Simulation summary

bare Ru(0001) versus amorphous SiO2 with 4.1 Si-CH3 per nm², initial uptake of RuO4 with no inhibitor, precursor at 10 Pa by transition-state theory on rev-vdW-DF2//r2SCAN+rVV10 (no better than guessing on published processes) (remark: this method missed its lab check on sticking probabilities; first steps on ideal surfaces, not a film's selectivity; one patch of a glass that a learned potential made; the slab may have a lower form; this approach missed its lab check on selectivity; uptake on Ru(0001) may be too high; uptake on methylated SiO2 may be too low) => log10 of the uptake rate on Ru(0001) over that on methylated SiO2 (150 °C) 14.3, log10 of the uptake rate on Ru(0001) over that on methylated SiO2 (250 °C) 12.3, log10 of the uptake rate on Ru(0001) over that on methylated SiO2 (350 °C) 11.3